Calculated properties

* InSe₈Zr₄ (No. 166), element: Zr: r2SCAN, with a core hole mean Zr 3d5/2 core-level binding energy from core-hole calculations 180.28 eV, range of Zr 3d5/2 core-level binding energies across sites 0.02 eV